Calculated properties

At the r²SCAN+rVV10 with HSE06 band edges level, 6H SiC(0001)B with a hexagonal NbSe₂(0001) overlayer (remark: this method failed a lab check: a barrier's change between two metals on one substrate) shows an electron injection barrier of 2.14 eV and a hole injection barrier of 0.78 eV. According to r²SCAN+rVV10, Heusler Co₂MnSn(110)/orthorhombic Zn₂SnO₄(010) [spinel (110)] has a smallest cross-interface atomic separation of 1.94 Å and a dipole-induced potential shift at the interface of -0.08 eV.